Computed values

crystal & space group & method & result \\
\hline
KCuHfSe₃ & #63 & r2SCAN & shear modulus 24 GPa; Young's modulus 59 GPa \\
anticotunnite disodium sulfide & - & perturbation theory for the Raman spectrum (r2SCAN, on rev-vdW-DF2's modes) & share of the strongest Raman line in the spectrum's area 15 % \\
spinel MgIn2O4 & Fd-3m & r2SCAN & formation energy -2.13 eV/atom \\
Zn3InAlO6 & R3m & first-order quasi-harmonic phonons in HSE06 (with r2SCAN's k-mesh correction) & share of the positive part of the expansion at 300 K that modes with a negative Grüneisen parameter cancel, by HSE06 7 % \\
Ga2SiS & I-42d & an optimally tuned hybrid (PBE-based, with a spin-orbit correction) & theoretical excess of the least direct gap over the band gap, by the optimally tuned hybrid 0.21 eV \\
Y₄Pt₃Ga & #25 & Eliashberg theory (on r2SCAN's linear response, with PBEsol's spin-orbit correction) & product of λ and the phonons' mean square energy in r2SCAN, with any correction for spin-orbit coupling 77 meV²; logarithmic mean energy of the phonons that couple in r2SCAN, with any correction for spin-orbit coupling 10.9 meV \\
HgBeTe₂ & #122 & HSE06 & theoretical band gap 1.89 eV \\
Nb₄Ru (022̄1) & #166 & r2SCAN & surface energy 2.72 J/m2 \\
La₄Ge₂Cl₃ & #164 & r2SCAN & product of λ and the phonons' mean square energy in r2SCAN 63 meV²; logarithmic mean energy of the phonons that couple in r2SCAN 12.6 meV \\
InAl2N3 & Cmc21 & r2SCAN & lattice thermal conductivity in its best direction at 300 K by the Boltzmann equation in r2SCAN 65.11 W/(m K) \\
La₃Sb₂Te & #71 & PBEsol & magnetic moment 0.00 μB/atom \\
Y₃HgS & #62 & r2SCAN & resistivity at 300 K 95.1 μΩ cm \\